First-principles data

## Mn5Co in C2/m
r2SCAN results
elastic constant (C11): 171 GPa
elastic constant (C12): 77.8 GPa
elastic constant (C13): 39.9 GPa
elastic constant (C22): 146 GPa
elastic constant (C23): 70.7 GPa
elastic constant (C33): 168 GPa

## ZnSe2O5 in Pbcn
r2SCAN results
elastic constant (C44): 29.0 GPa
elastic constant (C55): 42.4 GPa
elastic constant (C66): 31.7 GPa

## Ca2IrGe2 in C2/m
r2SCAN results
elastic constant (C44): 52.2 GPa
elastic constant (C55): 46.2 GPa
elastic constant (C66): 47.7 GPa
elastic constant (C15): -8.9 GPa
elastic constant (C25): 6.9 GPa
elastic constant (C35): 1.1 GPa

## tinaksite (K2NaCa2TiSi7O19(OH))
r2SCAN results
elastic constant (C45): -2.3 GPa
elastic constant (C46): 1.0 GPa
elastic constant (C56): -6.3 GPa

## C12H12N2O3 in P-1
r2SCAN+rVV10 results
elastic constant (C45): -0.3 GPa
elastic constant (C46): 0.9 GPa
elastic constant (C56): 0.5 GPa

## C14H8Cd3N10S6 in P-1
r2SCAN+rVV10 results
elastic constant (C24): -0.3 GPa
elastic constant (C25): -0.7 GPa
elastic constant (C26): -2.0 GPa
elastic constant (C34): 3.4 GPa
elastic constant (C35): -1.5 GPa
elastic constant (C36): -1.0 GPa

## NiIrSe4 in C2/m
r2SCAN+rVV10 results
elastic constant (C44): 52.9 GPa
elastic constant (C55): 40.1 GPa
elastic constant (C66): 22.6 GPa
elastic constant (C15): -17.7 GPa
elastic constant (C25): -13.3 GPa
elastic constant (C35): -34.3 GPa

## TiTaMo6 in P4/mmm
r2SCAN results
elastic constant (C11): 363 GPa
elastic constant (C12): 214 GPa
elastic constant (C13): 155 GPa
elastic constant (C33): 424 GPa
elastic constant (C44): 73.3 GPa
elastic constant (C66): 134 GPa